(101) surface of α-cristobalite SiO2 with 4.9 Q³ silanols/nm², band of the Si-O stretch of O bonded to Mo and Si (mixed with the Mo-O stretch of O bonded to Mo and Si; one mode per cell) at the reacting site after the step O-MoOCl3* + NH3 → O-MoOCl2(NH2)* + HCl (earlier: MoOCl4 binds at O-H and loses Cl as HCl), slab model with a cell area of 1.6 nm²; GGA-PBEsol (remark: the product may have lower forms); mean length of the stretching bonds 1.631 Å